DFT results

MS2 predicts that FeNi in #166 (remark: doubtful: it includes the strain energy of another functional's geometry) has a total energy with respect to the CsCl structure type of -38.57 meV per atom.